First-principles data

## RuNiSi (space group P4/nmm), using the PtNiSi cell parameters
TPSS results
net moment: 0.35 μB per atom